cubic palladium(II) selenide (PdSe) (space group F-43m, #216) by optB86b-vdW (remark: doubtful: it includes the strain energy of another functional's geometry) → energy relative to the P42/m phase 265.1 meV per atom
MnIn2O4 (space group Fd-3m), +1.5% biaxial strain in the (001) plane by PBE → max. atomic spin moment m$_s$ 4.011 μ_B, strain energy 3.123 meV per atom, average in-plane stress (σ$_{xx}$ + σ$_{yy}$)/2 (tensile > 0) 2.433 GPa
tetragonal Al$_8$Fe$_4$Th (space group I4/mmm, #139) by PBEsol → a 8.712 Å, cell parameter along the c axis 4.987 Å, ρ$_{calc}$ 5.890 g/cm³, ⟨d$_{NN}$⟩ 2.587 Å, shortest Fe–X distance (X in the first shell) 2.494 Å, first-shell Fe bond distance (max.) 2.642 Å
orthorhombic AlB$_7$N$_8$ (space group Imm2, #44) by PET-OMat-S+D3(BJ) (machine-learned potential) → ΔE$_f$ -1.07 eV per atom